Simulation summary

DFT-r2SCAN predicts that B$_{\mathrm{C}}$ (next to 2 Ta and 4 Ti) in Ti$_{2}$TaNbC$_{4}$ (Pmmm) (1 in every 16 substituted) has a N(E) within ~0.4 eV of E$_{F}$ of 0.271 states/eV per atom.

r2SCAN+SOC gives Ta$_{4}$V$_{3}$Rh (P4/mmm) a N(E) within ~0.4 eV of E$_{F}$ of 1.073 states/eV per atom.

SG4 gives 1T-NbSe2 (P-3m1) a N(E) within ~0.4 eV of E$_{F}$ of 0.538 states/eV per atom.

r2SCAN+SOC predicts that CrB-type ZrSi has a N(E) within ~0.4 eV of E$_{F}$ of 0.319 states/eV per atom.

DFT-HSE06 predicts that Sc6AsS5 (C2/m) has a N(E) within ~0.4 eV of E$_{F}$ of 0.382 states/eV per atom.

DFT-HSE06 predicts that V$_{\mathrm{Nb}}$[0] (site 1 of 5) in TaNb$_{14}$Sn (P4/mmm) (periodic cell with 32 atoms) has a N(E) within ~0.4 eV of E$_{F}$ of 0.903 states/eV per atom.

rMS-RPBEl gives H$_{\mathrm{i}}$[0] in Hf$_{5}$ZrC$_{6}$ (P$\bar{3}$m1) (periodic cell with 36 atoms) a N(E) within ~0.4 eV of E$_{F}$ of 0.135 states/eV per atom.

DFT-PBEsol predicts that La2ZrScBiSb (Imm2) has a N(E) within ~0.4 eV of E$_{F}$ of 1.351 states/eV per atom, a polycrystalline shear modulus in the Voigt-Reuss-Hill approximation of 26.47 GPa, a VRH Young's modulus of 70.41 GPa, a mixing enthalpy with respect to I4mm La$_{2}$Sc$_{2}$BiSb and I4mm La$_{2}$Zr$_{2}$BiSb of 27.83 meV/atom, a Poisson's ratio (Hill) of 0.330 and a polycrystalline P-wave velocity of 3.764 km/s.